Simulation summary

When the band of the symmetric C-H stretch of CH3 bonded to N (2 modes per cell) at the reacting site before the step (O)2Hf(NEtMe)2* + H2O → (O)2Hf(NEtMe)(OH)* + HNEtMe (earlier: Hf(NEtMe)4 binds at O-H and loses NEtMe as HNEtMe, then the grafted group loses NEtMe as HNEtMe to another O-H) on amorphous SiO$_2$ surface with 4.1 OH groups per nm² (in-plane cell area of 1.5 nm²) is calculated with DFT (PBEsol) (remark: not checked against measurements; one small patch, and a learned potential made the glass; rough, from few k-points), the infrared intensity (per cell, summed over both in-plane directions) is 89 km/mol.